Compound	Symmetry	Theory	Remark	D(E) averaged from about 0.4 eV below to about 0.4 eV above EF [states/eV per atom]
NbW3Se4Te4	Pm	LDA	doubtful	0.317